Compound	Space group	Theory	Formation energy [eV per atom]
Fe₃Se	Cmcm	r2SCAN+rVV10	0.1
KGeAs	P3m1	PET-OMat-S (machine-learned potential)	-0.3
Tl₂MgSiTe₄	I4̄2m	HSE06	-0.5
NbAlMg₂O₆	Fm3̄m	PBEsol	-2.5
CsK₂SbO₄	I4̄	PBEsol	-1.5
TiHfS₄	Pmn2₁	MACE-MPA-0 (machine-learned potential)	-1.3
Al₂Ga₂Te₃S₃	Cm	r2SCAN+rVV10	-0.7
RhPdMnHf	F4̄3m	PBEsol	-0.5